Calculated properties

F-modified W(110) (4.7 F nm⁻² added to the bare surface), recoil ejection of WF from the surface, WF kicked as a unit along the outward surface normal, shared ligands included, bound by 10 W-W, 1 W-F and 1 F-W bonds, W 1.52 Å below the topmost atom, 0.85 nm² supercell, T = 0 K by r2SCAN => mean Bader charge on the bonded F neighbors before the kick -0.71 e, mean Bader charge on the bonded W neighbors before the kick 0.13 e